Computed values

r²SCAN run on monoclinic aluminum orthoniobate, +2% isotropic strain within the (001) plane finished: lowest ω_opt(Γ) (< 0 if imaginary) = 109.7 cm⁻¹, average high-frequency dielectric constant = 3.920, static refractive index n(0) averaged over directions = 1.980
r2SCAN+D3(BJ) run on GeS2O8 (space group C2/m) (remark: doubtful) finished: unit cell dimension a = 9.233 Å, unit-cell edge length b = 6.786 Å
r²SCAN run on LuTiGe (space group P4/nmm) finished: (ρλ)_c = 44.86 10⁻¹⁶ Ω m²
GGA-PBEsol run on Mg2Cd4S3Se3 (space group P3m1), +2% equibiaxial strain in (0001), other strain components zero finished: calculated minimum direct band gap = 1.000 eV
r²SCAN run on zinc-blende aluminium arsenide, -1% isotropic strain within the (111) plane finished: low-frequency dielectric constant = 10.1; vs experiment: unstrained AlAs (zincblende, F-43m): static permittivity = 10.1 (300 K)
GGA-PBEsol run on strontium cobalt oxide Sr3CoO6 (space group C2/m), lattice fixed to that of Ba3CoO6 finished: calculated energy gap = 0.00 eV
GGA-PBEsol run on Hf3SeS (space group Cmcm) finished: formation enthalpy = -1.08 eV per atom
r2SCAN+D3(BJ)-ATM run on sodium silver zirconium selenide NaAg3ZrSe4 (space group P-43m), -1% isotropic strain within the (111) plane finished: average high-frequency dielectric constant = 5.255, static refractive index n(0) averaged over directions = 2.292
GGA-PBEsol run on Cd2Be2S3Se (space group Amm2) finished: average high-frequency dielectric constant = 6.260, static refractive index n(0) averaged over directions = 2.502
AK13 run on SrTlO6I (space group P312) finished: conduction-band effective mass = 0.77 m_0
r²SCAN run on In6AlP7 (space group R3m) finished: unit cell dimension a = 4.132 Å, lattice constant c = 70.93 Å, volumetric mass density = 4.430 g/cc, mean nearest-neighbor separation = 2.512 Å
PET-OMAD-S (machine-learned potential) run on Mg2ZnN2 (space group I4/mmm) finished: atomic volume = 11.8 A^3/atom
HSE12s run on InBSb2 (space group P-4m2), uniaxial strain ∥ [100]: -2% finished: atomic volume = 25.2 A^3/atom
r²SCAN run on In4AlP3As2 (space group R3m) finished: lowest ω_opt(Γ) (< 0 if imaginary) = 35.63 cm⁻¹, average lattice thermal conductivity at room temperature = 19.69 W/(m·K), phonon thermal conductivity κph in the plane normal to c at room temperature = 21.58 W/(m·K), κL,c(300 K) = 15.90 W/(m·K), mean κ_lat of the monoisotopic crystal at room temperature = 19.73 W/(m·K)
r²SCAN run on CuGaSeS (space group Cc) finished: harmonic average of the effective mass of holes over crystal directions = 0.345 m_0, frequency of the highest optical mode at Γ in the computed cell = 339.7 cm⁻¹, alloy formation enthalpy from the I-42d parent compounds CuGaSe2 and CuGaS2 = 4.922 meV per atom
HSE run on RbCdSbBr3Cl3 (space group P1), uniaxial strain ∥ [100]: +1.6% finished: calculated energy gap = 3.95 eV